First-principles data

Calculations on Ti5VRh6 in Immm with PET-OMAD-S (machine-learned potential) yield a volume of 14.2 Å³/atom.